GGA-PBE predicts that SmFe2Co2B in Cmm2 has an E_f of -0.24 eV/atom.

GGA-PBEsol gives ZrHfN2 in R-3m, #166 an E_f of -1.97 eV/atom.

PBE+U predicts that scacchite (MnCl2) in R-3m (remark: not the ground state) has a total magnetic moment per atom of 1.67 μB/atom.

GGA-PBE predicts that ZrTiMoSi6 in P2 has a density of states within about 0.2 eV of the Fermi energy of 0.268 states/eV per atom.

r²SCAN gives Sn2WSiO8 in R3m an orientationally averaged effective hole mass (harmonic average) of 3.270 mₑ.

GGA-PBE predicts that GeSi13 in R3m, #160 (+2% (0001) biaxial strain) has a lattice parameter along the a axis of 3.959 angstrom, a c-axis lattice parameter of 65.97 angstrom, a theoretical density of 2.436 g/cm^3, a ⟨dNN⟩ of 2.376 angstrom, a smallest first-neighbour distance of silicon of 2.364 angstrom and a d_max from Si to its first coordination shell of 2.428 angstrom.

Stillinger-Weber (force field) predicts that CdZn2S3 in P3m1, #156 has an average volume per atom of 21.4 Å³ per atom.

GGA-PBE predicts that GeSi2 in P3m1 (-1% uniaxial strain along [0001]) has an average volume per atom of 21.4 Å³ per atom.